crystal & symmetry & system & theory & EA [eV] \\
\hline
ordered Mg$_{0.5}$Zn$_{0.5}$Te(11-20) & P3m1 & 4.5 Å film & DFT (PBE) & 3.05 \\
diamond cubic Si & Fd-3m & (111) surface, 15.7 Å film, hydrogen-capped & DFT (r2SCAN) & 3.80 \\